Simulation summary

a free-standing (110) film of 10 cation layers cut from rock salt (Fm-3m) ZnO (2×2 cell, with 3 HF taken up on each face per 51 Å² cell) was studied in r2SCAN+rVV10 (remark: not checked against measurements), where its mean d(M–OH) for surface OH bonded to 2 cations equals 1.94 Å, its mean net Bader charge of OH bridging 2 cations at the surface equals -0.61 e, its mean d(M–OH) for surface OH bonded to 3 cations equals 2.05 Å and its mean net Bader charge of OH bridging 3 cations at the surface equals -0.64 e.